{"formula": "hexagonal YZrZn₆", "sg": "P6̄m2, No. 187", "xc": "OFR2", "remark": "doubtful: it includes the strain energy of another functional's geometry", "formation energy [eV/atom]": -0.30}
{"formula": "monoclinic Mo₃WO₁₂", "sg": "Cm, No. 8", "xc": "PBEsol", "remark": "doubtful", "mean electronic relative permittivity": 5.878, "long-wavelength refractive index (mean over directions)": 2.425}
{"formula": "tetragonal ZrRuAg₂", "sg": "P4/mmm, No. 123", "xc": "vdW-DF-cx", "volume [Å³/atom]": 16.7}
{"formula": "rhombohedral MgCdZnSe₃", "sg": "R3m, No. 160", "xc": "r²SCAN+rVV10", "hole mass (harmonic mean over directions) [m_e]": 0.386}
{"formula": "monoclinic Hf₂ZrTiS₄Se₄", "sg": "C2/m, No. 12", "xc": "PET-OMat-S+D3(BJ) (machine-learned potential)", "shear modulus (Hill average) [GPa]": 28.37, "Young's modulus (Hill average) [GPa]": 68.84, "highest zone-centre vibration of the computed cell [cm⁻¹]": 316.6, "Poisson's ratio (Hill average)": 0.213}
{"formula": "tetragonal LaLuCu₂O₂Se₂", "sg": "P4mm, No. 99", "case": "uniaxial [100] strain of -1.6%", "xc": "r²SCAN+D4", "calculated smallest direct gap [eV]": 1.531}
{"formula": "Cd4SbAsCl2", "sg": "I-4", "xc": "r²SCAN0", "calculated smallest direct gap [eV]": 2.150}
{"formula": "RbK4AgSb2", "sg": "R-3m", "xc": "PBEsol", "volume [Å³/atom]": 36.9}
{"formula": "tetragonal Hf₃Au₂", "sg": "I4/mmm, No. 139", "xc": "HSE06", "lowest optical phonon at the zone centre (negative if imaginary) [cm⁻¹]": 82.00}
{"formula": "Ba2PdLi", "sg": "R3m", "case": "on the lattice of Ba2NiLi", "xc": "PET-OMat-S (machine-learned potential)", "lowest optical phonon at the zone centre (negative if imaginary) [cm⁻¹]": 25.59}
{"formula": "LaInSe2", "sg": "Pmn21", "xc": "r2SCAN", "volume [Å³/atom]": 27.1}
{"formula": "monoclinic Mg₃Zn₃SnO₈", "sg": "C2/m, No. 12", "xc": "PBEsol", "calculated smallest direct gap [eV]": 1.751}